Calculated properties

When ZnAl2Se3S (space group Cm) is calculated with MN15-L, the computed energy band gap is 2.76 eV.
When ScAl<sub>2</sub>N<sub>3</sub> (space group I-4m2, tetragonal) is calculated with DFT-LDA (remark: doubtful: it includes the strain energy of another functional's geometry), the ΔH<sub>f</sub> is -1.74 eV/atom.
We ran PET-OMAD-S+D3(BJ) (machine-learned potential) on In2GaAl3Sb6 (space group P-4m2) and found that its incompressibility is 52 GPa.
We ran HSE on LaAu<sub>4</sub>In (space group F-43m, cubic) (at the lattice parameters of LaCu<sub>4</sub>In) and found that its computed energy band gap is 0.00 eV.
Experiment gives unstrained Cu2SiS3 (phase not stated) a band gap of 2.56 eV. When Cu<sub>2</sub>SiS<sub>3</sub> (space group Cmc2<sub>1</sub>, orthorhombic) (-2% (001) biaxial strain) is calculated with PBE0-1/3, the computed energy band gap is 3.73 eV.
When MgPbF<sub>6</sub> (space group R-3, rhombohedral) is calculated with SevenNet-0 (machine-learned potential) (remark: without LO-TO splitting), the maximum zone-center phonon frequency (no LO-TO splitting) is 538 1/cm.
When MgDyAlPb<sub>2</sub> (space group P3m1, trigonal) is calculated with GGA-PBEsol, the ΔH<sub>f</sub> is -0.20 eV/atom.
We ran GGA-PBEsol on Ir<sub>6</sub>Zn<sub>3</sub>Al<sub>2</sub>Ga (space group Immm, orthorhombic) ([001], [010] shear strain component = +2.4%) (remark: without LO-TO splitting) and found that its maximum zone-center phonon frequency (no LO-TO splitting) is 344 1/cm.
We ran r²SCAN on Mg<sub>3</sub>Ga<sub>2</sub>O<sub>6</sub> (space group R3m, rhombohedral) ((0001) biaxial strain, ε<sub>∥</sub> = -2.4%, ε<sub>⊥</sub> = 0) and found that its average nearest-neighbor distance ⟨d<sub>NN</sub>⟩ is 1.915 angstrom, its minimum first-shell coordination distance d<sub>min</sub> of Mg is 1.911 angstrom and its longest Mg–neighbour distance in the first coordination sphere is 1.946 angstrom.
When ScBiAl<sub>2</sub>O<sub>6</sub> (space group R3, rhombohedral) is calculated with DFT-LDA, the m<sub>e</sub>* is 0.56 m_e.
We ran r2SCAN+D3(BJ) on ZnAl<sub>2</sub>SnO<sub>6</sub> (space group P-3m1, trigonal) (remark: doubtful) and found that its lattice parameter c is 13.46 angstrom.
When Y<sub>2</sub>Au<sub>2</sub>Te (space group P-6m2, hexagonal) is calculated with r2SCAN+SOC, the DOS near E<sub>F</sub> (about ±0.2 eV) is 0.833 states/eV per atom.